With r²SCAN, we obtain for a random solid solution of TiCrAlC (P6<sub>3</sub>/mmc, hexagonal) an alloy formation energy relative to the end members of 29.8 meV/atom, an enthalpic interaction parameter of 0.239 eV per shared site, a net spin magnetic moment per atom of 0.00 Bohr magnetons per atom, a density of 4.63 g/cm^3 and a volume expansion relative to Vegard's rule of -0.6 %. Calculations on the (0 0 1) face of Mg<sub>2</sub>Si<sub>2</sub>AsP<sub>3</sub> (C2, monoclinic) (terminated by a half-occupied layer of As, with Mg beneath) with r²SCAN yield a surface formation energy of 1.01 J/m². With r2SCAN+rVV10, we obtain for the C5H9ErN2O8(100) surface (C2221) (outermost layer half a plane of H6C4, subsurface 2 H, from the bulk band edges) (remark: 4f levels left out) a conduction band minimum below the vacuum level of 2.19 eV. With r²SCAN, we obtain for the neutral point defect Va<sub>Ti</sub> in cubic Ti<sub>2</sub>C (in the titanium-rich limit) a formation energy of the unrelaxed defect of 5.28 eV and a change in total magnetization of 0.0 μ_B.